With HSE06, we obtain for AlLiTe<sub>2</sub> [P-3m1] a conduction-band effective mass of 0.27 m_e. Calculations on Ga<sub>2</sub>MgO<sub>4</sub> [Cmcm] with r²SCAN0 yield a calculated bandgap of 5.91 eV.